Calculated properties

## silanol-terminated SiO₂(101) in the α-cristobalite structure, α_OH = 4.9 OH/nm² (single silanols only), reaction O-H* + V(NEtMe)4 → O-V(NEtMe)3* + HNEtMe (first ligand exchange), A = 1.63 nm² per surface cell
HSE06-D3(BJ)//r²SCAN+rVV10 results
remark: r2SCAN+rVV10 missed its lab check on barriers; a barrierless path may exist; a higher saddle may lie on the way; the saddle covers only a later part of the step
activation energy from the start of the reaction path: 0.13 eV
transition-state energy relative to the separated reactants: -1.15 eV